Formula  Symmetry  System  lab value  Theory  Remark  Result
BaZnSn  P6₃/mmc  -  -  r2SCAN+SOC  -  computed E_gap 0.00 eV
LaMo₂Ga₂C  P4/mmm  on the lattice of LaMo2Si2C  -  HSE06 hybrid DFT  -  computed E_gap 0.00 eV
Ti₂VMoN₂  Imm2  -  -  DFT (PBEsol)  -  mean atomic volume 11.7 Å³/atom
Ti2ZrAl5  I4/mmm  -  -  PET-OMAD-S (machine-learned potential)  -  formation energy from the elements -0.47 eV atom⁻¹
Mo3S4Se2  P3m1  -  -  r2SCAN+rVV10  -  electronic density of states near the Fermi level (within about 0.2 eV) 0.416 states/eV per atom
AgTi₄  I4/mmm  +4.5% shear strain between [100] and [001]  -  DFT-LDA  -  electronic density of states near the Fermi level (within about 0.2 eV) 1.185 states/eV per atom; strain energy 6.779 meV atom⁻¹; σ_shear 3.036 GPa
Ca3SnSe4  P4/mmm  -  -  rVV10  -  computed lowest direct bandgap 0.461 eV
AgAl₇  P2/m  -  -  DFT-LDA  -  mean atomic volume 15.8 Å³/atom
ReSSe  C2/m  -  -  r2SCAN+rVV10  without LO-TO splitting  highest-frequency Γ mode without LO–TO splitting 354 cm-1
ZnTeO4  P2/c  -  -  r2SCAN meta-GGA  without LO-TO splitting  highest-frequency Γ mode without LO–TO splitting 787 cm-1
Rh2O3(II)-type indium oxide  -  +1.5% uniaxial strain along [010]  unstrained In2O3 (Ia-3): band gap = 2.61 eV  r2SCAN+D4  -  computed lowest direct bandgap 1.556 eV
cinnabar-type mercury selenide  -  -  -  HSEsol  -  max. Γ phonon freq. (computed cell) 229.7 cm-1